First-principles data

At the WC level, In8P3As5 [Pm] (Pm order with 46% unlike pairs) (remark: doubtful: it includes the strain energy of another functional's geometry) shows a ΔE relative to the Amm2 ordered structure (42% unlike pairs) of -0.504 meV per atom.